Calculated properties

| Compound | Case | measured | Theory | Remark | Result |
|---|---|---|---|---|---|
| tantalum nitride (10-11) [P-6m2] deposited on trigonal GST(0001) | - | - | r2SCAN+rVV10 | this method failed a lab check: work of separation | work of separation 1.76 J m-2 |
| potassium chloride (110) covered by ruthenium(0001) | - | - | r2SCAN+rVV10 with HSE06 band edges | - | electron Schottky barrier 2.56 eV |
| B2 YAg(110) deposited on cubic SnF3(110) | - | - | r2SCAN+rVV10 | - | closest atomic contact across the interface 2.12 Å; interface dipole -2.02 eV |
| orthorhombic Ru5Si3(110) deposited on hexagonal tungsten carbide (10-11) | - | - | r2SCAN+rVV10 | - | work of separation 5.16 J m-2; closest atomic contact across the interface 1.98 Å; contact potential difference (CPD) 0.53 eV |
| rhombohedral aluminum fluoride (10-14)/orthorhombic ScAlN2(110) [wurtzite (10-10)] stack | - | - | r2SCAN+rVV10 with HSE06 band edges | - | valence band step from the substrate to the film -3.97 eV; conduction band step from the substrate to the film 2.56 eV |
| In0.3125Al0.0625Ga0.625As/Al0.5625Ga0.4375As0.375P0.625 heterostructure, strained to GaAs (001) | - | - | HSE06 + spin-orbit coupling | - | conduction band step from the first layer to the second layer 0.269 eV; valence band step from the second layer to the first layer 0.579 eV; calculated bandgap of the first layer 1.000 eV; calculated bandgap of the second layer 1.848 eV |
| Ti4P3/c-BN(001) interface | - | - | r2SCAN with HSE06 band edges | this method failed its lab check | electron Schottky barrier 3.54 eV; hole Schottky barrier 2.24 eV |
| HgI2 on GeI2 | - | - | r2SCAN+rVV10 | - | adhesion energy 8.54 meV/Å^2; vertical distance between the layers 3.749 Å; interface dipole 0.046 eV |
| monolayer platinum diselenide/zirconium(0001) | - | - | r2SCAN+rVV10 | - | unrelaxed interfacial cleavage energy 2.476 J m-2; vertical distance between the monolayer and the surface 2.226 Å; WF of the contact 4.337 eV; vacuum level change (sheet-covered minus bare surface) 0.648 eV |
| hafnium oxide gate dielectric on InGaSb2 | - | - | r2SCAN with hybrid band edges | a learned potential made the glass; this method failed its lab check | conduction band step from the semiconductor to the insulator 2.928 eV; valence band step from the insulator to the semiconductor 3.184 eV |
| tetragonal titanium hydride (101)/cubic rubidium oxide (111) interface | - | - | r2SCAN+rVV10 with HSE06 band edges | this method failed a lab check: a barrier's change between two metals on one substrate | electron Schottky barrier 2.02 eV; hole Schottky barrier 0.73 eV |
| I4/mcm Mo5Si3(100) on Pmn21 AgCd2GaS4(100) | - | - | r2SCAN+rVV10 | this method failed a lab check: work of separation | work of separation 2.14 J m-2 |
| monoclinic Ni3Sn4(100)/rhombohedral sodium lutetium sulfide (10-14) interface | - | - | r2SCAN+rVV10 with HSE06 band edges | this method failed a lab check: a barrier's change between two metals on one substrate | electron Schottky barrier 1.23 eV; hole Schottky barrier 2.02 eV |
| cubic gallium arsenide (110)/tetragonal AlInP2(100) [zincblende (110)] stack | - | the interface of GaAs with In0.5Al0.5P: valence band offset = 0.62 eV (GaAs's edge is the higher), conduction band offset = 0.31 eV (In0.5Al0.5P's edge is the higher) | r2SCAN+rVV10 | not checked against measurements | valence band step from the substrate to the film 0.61 eV; conduction band step from the substrate to the film -0.27 eV |
| tetragonal strontium molybdate (001) deposited on tetragonal Ba2OTe(001) | - | - | r2SCAN+rVV10 | - | work of separation 0.38 J m-2; closest atomic contact across the interface 2.86 Å; interface dipole 0.12 eV |
| Si(001)/WSi2(110) heterointerface with Se atoms occupying Si sites | 1.12·10¹⁴ at./cm² | - | r²SCAN | an idealized interface; this method failed its lab check | Φ_Bn 0.51 eV; hole Schottky barrier height 0.27 eV |
| Pbcn W2C(010) on P212121 Ag2GeO3(010) | - | - | r2SCAN+rVV10 | - | closest atomic contact across the interface 1.93 Å; interface dipole -0.78 eV |
| Sn occupying the Si site at the junction of C49 TiSi2(131) with Si(111) | 1.3·10¹⁴ at./cm² | - | HSE06 | a nearly equal site gives another shift; an idealized interface; the same calculation in r2SCAN failed its lab check | substitutional impurity energy in the bulk of the silicon, referenced to the principal interfacial site 0.36 eV; energy at the substitutional site in the third Si atomic layer relative to the main interface site 0.11 eV; ΔE (substituting for Si in Si atomic layer 2, relative to the main interface site) 0.00 eV; energy with respect to the main interfacial site when replacing Si in the first atomic layer of silicon 0.06 eV; ΔE(X_Si, bulk C49-TiSi2), referenced to the main interface site 1.10 eV |
| Cu3La on amorphous Al2O3 | - | - | r²SCAN | a learned potential made the glass; this method failed a lab check: effective work function on HfO₂ | WF_eff 3.427 eV |
| NiGa/indium arsenide (110) interface | - | - | r2SCAN with HSE06 band edges | this method failed a lab check: a barrier's change between two contacts on one III–V crystal; this method failed a lab check: a barrier's change between two nitrides or other such compounds on Si or Ge | electron Schottky barrier -0.45 eV; hole Schottky barrier 0.69 eV |
| tetragonal lanthanum oxyfluoride (001) deposited on hexagonal tungsten mononitride (10-10) | - | - | r2SCAN+rVV10 | an idealized interface; this method failed its lab check | relaxed-ion inverse interface capacitance 0.4 m²/F; additional equivalent oxide thickness (EOT) including ionic relaxation 0.1 Å |
| vanadium disilicide/silicon(100) interface, with interfacial Sr | - | - | r²SCAN | - | energy per unit interface area 1.42 J m-2 |
| cubic SrTl(100) deposited on β-BaB2O4(11-20) | - | - | r2SCAN+rVV10 | this method failed a lab check: work of separation | work of separation 0.67 J m-2 |
| hexagonal nickel nitride (0001) deposited on orthorhombic antimony selenide (100) | - | - | r2SCAN+rVV10 | - | closest atomic contact across the interface 2.21 Å; interface dipole 0.10 eV |